Calculated properties

* CaPt4In6 in P-6m2, no. 187: r2SCAN meta-GGA volume-specific absorption cross-section σ_abs/V of a small sphere in H₂O (400–700 nm) 23 μm²/μm³, volume-specific absorption cross-section σ_abs/V of a small sphere in H₂O (700–1350 nm) 3.4 μm²/μm³
* Pt5Ag3 in C2/m, no. 12: r2SCAN meta-GGA volume-specific absorption cross-section σ_abs/V of a small sphere in H₂O (400–700 nm) 17 μm²/μm³, volume-specific absorption cross-section σ_abs/V of a small sphere in H₂O (700–1350 nm) 3.1 μm²/μm³
* Sc8CP3Te3 in R-3m, no. 166: r2SCAN meta-GGA volume-specific absorption cross-section σ_abs/V of a small sphere in H₂O (400–700 nm) 11 μm²/μm³, volume-specific absorption cross-section σ_abs/V of a small sphere in H₂O (700–1350 nm) 10 μm²/μm³
* HfAuZn11 in C2/m, no. 12: r2SCAN meta-GGA volume-specific absorption cross-section σ_abs/V of a small sphere in H₂O (400–700 nm) 10 μm²/μm³, volume-specific absorption cross-section σ_abs/V of a small sphere in H₂O (700–1350 nm) 4.4 μm²/μm³
* LaZr2Rh2 in I4/mmm, no. 139: r2SCAN meta-GGA volume-specific absorption cross-section σ_abs/V of a small sphere in H₂O (400–700 nm) 14 μm²/μm³, volume-specific absorption cross-section σ_abs/V of a small sphere in H₂O (700–1350 nm) 5.7 μm²/μm³
* Mo2Ga5 in P4/mbm, no. 127: r2SCAN meta-GGA volume-specific absorption cross-section σ_abs/V of a small sphere in H₂O (400–700 nm) 12 μm²/μm³, volume-specific absorption cross-section σ_abs/V of a small sphere in H₂O (700–1350 nm) 4.4 μm²/μm³
* Sc4InN2S in P-6m2, no. 187: r2SCAN meta-GGA volume-specific absorption cross-section σ_abs/V of a small sphere in H₂O (400–700 nm) 21 μm²/μm³, volume-specific absorption cross-section σ_abs/V of a small sphere in H₂O (700–1350 nm) 7.8 μm²/μm³
* V2ZnAl in P4/mmm: r2SCAN meta-GGA volume-specific absorption cross-section σ_abs/V of a small sphere in H₂O (400–700 nm) 9.6 μm²/μm³, volume-specific absorption cross-section σ_abs/V of a small sphere in H₂O (700–1350 nm) 2.9 μm²/μm³
* InTe in P63/mmc: r2SCAN+rVV10 volume-specific absorption cross-section σ_abs/V of a small sphere in H₂O (400–700 nm) 9.5 μm²/μm³, volume-specific absorption cross-section σ_abs/V of a small sphere in H₂O (700–1350 nm) 9.5 μm²/μm³
* LaYCu2 in Amm2, no. 38: r2SCAN meta-GGA volume-specific absorption cross-section σ_abs/V of a small sphere in H₂O (400–700 nm) 26 μm²/μm³, volume-specific absorption cross-section σ_abs/V of a small sphere in H₂O (700–1350 nm) 5.3 μm²/μm³
* ScBe5 in P6/mmm: r2SCAN meta-GGA volume-specific absorption cross-section σ_abs/V of a small sphere in H₂O (400–700 nm) 18 μm²/μm³, volume-specific absorption cross-section σ_abs/V of a small sphere in H₂O (700–1350 nm) 9.1 μm²/μm³
* Mg5ZrPd6 in Immm: r2SCAN meta-GGA volume-specific absorption cross-section σ_abs/V of a small sphere in H₂O (400–700 nm) 23 μm²/μm³, volume-specific absorption cross-section σ_abs/V of a small sphere in H₂O (700–1350 nm) 4.2 μm²/μm³